{"formula": "iron germanide (Fe₃Ge₄)", "sg": "No. 12", "case": "(201̄) slab, top layer Ge, then Ge and Fe", "xc": "r2SCAN", "γ_surf [J/m²]": 1.14}
{"formula": "yttrium tantalum oxide (YTaO₄)", "sg": "No. 14", "case": "(010) slab, top layer O, then O and YTa", "xc": "r2SCAN", "tensile surface stress τ averaged over in-plane directions [N/m]": 1.1}